Calculated properties

trigonal IrPtB (iridium platinum boride) (P3̄m1) by r²SCAN+rVV10 => density 18.16 g/cm³, cohesive energy (E_coh) 6.84 eV atom⁻¹, N(E_F) 0.35 per eV per atom
cubic zirconium monoxide by r2SCAN => density 7.44 g/cm³, cohesive energy (E_coh) 6.71 eV atom⁻¹, N(E_F) 0.447 per eV per atom
CaSc2O4 (Pnma) by r2SCAN => density 3.92 g/cm³, signed distance to the hull of all other phases (positive above) -17 meV per atom, cohesive energy (E_coh) 6.76 eV atom⁻¹; vs experimental value: density = 3.89 g/cm³
MnP-type PdGe (Pnma) by r2SCAN => density 9.21 g/cm³, signed distance to the hull of all other phases (positive above) -27 meV per atom, cohesive energy (E_coh) 4.41 eV atom⁻¹, N(E_F) 0.26 per eV per atom
monoclinic hafnium tritelluride (P2₁/m) by rev-vdW-DF2 => density 8.08 g/cm³, signed distance to the hull of all other phases (positive above) -7 meV per atom, N(E_F) 0.34 per eV per atom
monoclinic Ca-Mg-Pt compound Ca₃MgPt₂ (P2₁/m) by r²SCAN+rVV10 => density 6.32 g/cm³, signed distance to the hull of all other phases (positive above) 11 meV per atom, cohesive energy (E_coh) 4.24 eV atom⁻¹, N(E_F) 0.32 per eV per atom
hexagonal lanthanum fluoride (P6₃cm) by r2SCAN => density 5.95 g/cm³, signed distance to the hull of all other phases (positive above) -872 meV per atom, cohesive energy (E_coh) 6.15 eV atom⁻¹; vs experimental value: LaF3 (P-3c1): density = 5.936 g/cm³, cohesive energy = 6.13 eV per atom (heats of formation)
Ba2Rh3Bi (R-3m) by r2SCAN => density 9.62 g/cm³, signed distance to the hull of all other phases (positive above) 178 meV per atom, cohesive energy (E_coh) 4.14 eV atom⁻¹, N(E_F) 0.48 per eV per atom
AgNO3 (R3c) by r²SCAN+rVV10 => density 4.70 g/cm³, signed distance to the hull of all other phases (positive above) -63 meV per atom, cohesive energy (E_coh) 3.64 eV atom⁻¹; vs experimental value: AgNO3 (orthorhombic, Pbca): density = 4.35 g/cm³
tetragonal LaRu₂Ga₂C (lanthanum ruthenium gallium carbide) (P4/mmm) by r2SCAN => density 8.45 g/cm³, signed distance to the hull of all other phases (positive above) -10 meV per atom, N(E_F) 0.66 per eV per atom
Sc2ON (P4/mmm) by r2SCAN => density 4.48 g/cm³, signed distance to the hull of all other phases (positive above) 24 meV per atom, cohesive energy (E_coh) 6.66 eV atom⁻¹, N(E_F) 0.26 per eV per atom
monoclinic LiGaSi₂N₄ (Pc) by r2SCAN => density 3.95 g/cm³, signed distance to the hull of all other phases (positive above) 2 meV per atom, cohesive energy (E_coh) 5.27 eV atom⁻¹
Sr2Pd3Ag (P63/mmc) by r2SCAN => density 7.91 g/cm³, signed distance to the hull of all other phases (positive above) 20 meV per atom, cohesive energy (E_coh) 3.67 eV atom⁻¹, N(E_F) 0.36 per eV per atom
CuMnInSe2 (Cm) by r2SCAN => density 5.72 g/cm³, signed distance to the hull of all other phases (positive above) 142 meV per atom, cohesive energy (E_coh) 3.42 eV atom⁻¹
tetragonal PrB₂C₂ (I4/mcm) by r2SCAN => density 5.47 g/cm³, signed distance to the hull of all other phases (positive above) 8 meV per atom, N(E_F) 0.16 per eV per atom
trigonal platinum dibismuthide (P3̄m1) by r²SCAN+rVV10 => density 12.80 g/cm³, signed distance to the hull of all other phases (positive above) 60 meV per atom, cohesive energy (E_coh) 3.95 eV atom⁻¹, N(E_F) 0.59 per eV per atom; vs experimental value: PtBi2 (pyrite, Pa-3): density = 13.526 g/cm³ (298 K)
cubic Li₄CuCl₃ (lithium copper chloride) (Pm3̄m) by r²SCAN+rVV10 => density 2.42 g/cm³, signed distance to the hull of all other phases (positive above) 254 meV per atom, cohesive energy (E_coh) 3.16 eV atom⁻¹
MnCrN2 (P4/mmm) by r2SCAN => density 6.19 g/cm³, signed distance to the hull of all other phases (positive above) 1 meV per atom, cohesive energy (E_coh) 4.80 eV atom⁻¹, N(E_F) 0.17 per eV per atom
CsGaSe₂-mC16 by r²SCAN+rVV10 => density 4.50 g/cm³, signed distance to the hull of all other phases (positive above) 24 meV per atom, cohesive energy (E_coh) 3.46 eV atom⁻¹
hexagonal lithium phosphide by r2SCAN => density 1.47 g/cm³, signed distance to the hull of all other phases (positive above) -114 meV per atom, cohesive energy (E_coh) 2.83 eV atom⁻¹; vs experimental value: density = 1.43 g/cm³ (hexagonal)
In2SbO5 (Cmcm) by r2SCAN => density 6.12 g/cm³, cohesive energy (E_coh) 4.28 eV atom⁻¹, N(E_F) 0.092 per eV per atom
MgBeS4 (P21/c) by r2SCAN => density 2.71 g/cm³, signed distance to the hull of all other phases (positive above) 191 meV per atom, cohesive energy (E_coh) 3.66 eV atom⁻¹
orthorhombic LiB₆C (Amm2) by r2SCAN => density 2.34 g/cm³, cohesive energy (E_coh) 6.07 eV atom⁻¹
trigonal InSbSe (P3m1) by r²SCAN+rVV10 => density 5.55 g/cm³, signed distance to the hull of all other phases (positive above) 27 meV per atom, cohesive energy (E_coh) 3.12 eV atom⁻¹
SrCu2Au3 (P6/mmm) by PBEsol => density 12.01 g/cm³, N(E_F) 0.47 per eV per atom
tetragonal Sr₂Mg₂Sb₃As (P4mm) by r2SCAN => density 4.80 g/cm³, cohesive energy (E_coh) 3.10 eV atom⁻¹, N(E_F) 0.163 per eV per atom
cubic KTcO₃ (potassium technetium oxide) (Pm3̄m) by r2SCAN => density 5.27 g/cm³, cohesive energy (E_coh) 4.93 eV atom⁻¹, N(E_F) 0.46 per eV per atom
cubic VRu₃C (vanadium ruthenium carbide) (Pm3̄m) by r2SCAN => density 9.62 g/cm³, signed distance to the hull of all other phases (positive above) 301 meV per atom, cohesive energy (E_coh) 6.18 eV atom⁻¹, N(E_F) 0.85 per eV per atom
Re2AlSi2 (I4/mmm) by r2SCAN => density 11.35 g/cm³, signed distance to the hull of all other phases (positive above) 44 meV per atom, cohesive energy (E_coh) 6.01 eV atom⁻¹, N(E_F) 0.60 per eV per atom
PdAg2H2 (P-3m1) by r2SCAN => density 9.62 g/cm³, cohesive energy (E_coh) 2.89 eV atom⁻¹, N(E_F) 0.156 per eV per atom
CsScTe2 (P63/mmc) by r²SCAN+rVV10 => density 5.09 g/cm³, signed distance to the hull of all other phases (positive above) -36 meV per atom, cohesive energy (E_coh) 3.99 eV atom⁻¹
orthorhombic titanium(III) oxychloride (Pmmn) by r2SCAN => density 3.12 g/cm³, signed distance to the hull of all other phases (positive above) -15 meV per atom, cohesive energy (E_coh) 5.57 eV atom⁻¹; vs experimental value: density = 3.14 g/cm³ (FeOCl type, 293 K, pycnometry)